DFT results

## Mg2ZnTe3 [Cc, No. 9]
r2SCAN + SOC results
spin splitting of the valence band: 0.00 meV
magnitude of the conduction-band spin splitting: 0.00 meV

## Na3BaSr2Sb3 [Amm2, No. 38]
r2SCAN + SOC results
spin splitting of the valence band: 0.00 meV
spin-splitting coefficient αVB: 0.16 eV Å
magnitude of the conduction-band spin splitting: 0.00 meV

## MgZn3W4O16 [P2]
r2SCAN + SOC results
spin splitting of the valence band: 0.00 meV
magnitude of the conduction-band spin splitting: 0.00 meV

## CsAg2YBr6 [R3, No. 146]
r2SCAN + SOC results
spin splitting of the valence band: 41 meV
magnitude of the conduction-band spin splitting: 0.00 meV

## K2As2P [Fmmm, No. 69]
r2SCAN + SOC results
spin splitting of the valence band: 0.00 meV
spin-splitting coefficient αVB: 0.00 eV Å
magnitude of the conduction-band spin splitting: 0.00 meV
conduction-band spin-splitting constant α: 0.00 eV Å

## Rb3Y(BO3)2 [P-3m1, No. 164]
r2SCAN + SOC results
spin splitting of the valence band: 0.00 meV
spin-splitting coefficient αVB: 0.00 eV Å
magnitude of the conduction-band spin splitting: 0.00 meV
conduction-band spin-splitting constant α: 0.00 eV Å

## Ca2ZnN2 [I4/mmm, No. 139]
r2SCAN + SOC results
spin splitting of the valence band: 0.00 meV
spin-splitting coefficient αVB: 0.00 eV Å
magnitude of the conduction-band spin splitting: 0.00 meV
conduction-band spin-splitting constant α: 0.00 eV Å

## BaSr2MgBr8 [P2/m, No. 10]
r2SCAN + SOC results
spin splitting of the valence band: 0.00 meV
spin-splitting coefficient αVB: 0.00 eV Å
magnitude of the conduction-band spin splitting: 0.00 meV
conduction-band spin-splitting constant α: 0.00 eV Å

## C8H14F2O5 [P-1, No. 2]
r2SCAN + SOC results
spin splitting of the valence band: 0.00 meV
spin-splitting coefficient αVB: 0.00 eV Å
magnitude of the conduction-band spin splitting: 0.00 meV
conduction-band spin-splitting constant α: 0.00 eV Å

## NaBaPaO4 [Imma, No. 74]
r2SCAN + SOC results
spin splitting of the valence band: 0.00 meV
spin-splitting coefficient αVB: 0.00 eV Å
magnitude of the conduction-band spin splitting: 0.00 meV
conduction-band spin-splitting constant α: 0.00 eV Å

## AgBi2TaO6 [P21/c]
r2SCAN + SOC results
spin splitting of the valence band: 0.00 meV
spin-splitting coefficient αVB: 0.00 eV Å
magnitude of the conduction-band spin splitting: 0.00 meV
conduction-band spin-splitting constant α: 0.00 eV Å

## Rb3Pb2PaS6 [C2/m, No. 12]
r2SCAN + SOC results
spin splitting of the valence band: 0.00 meV
spin-splitting coefficient αVB: 0.00 eV Å
magnitude of the conduction-band spin splitting: 0.00 meV
conduction-band spin-splitting constant α: 0.00 eV Å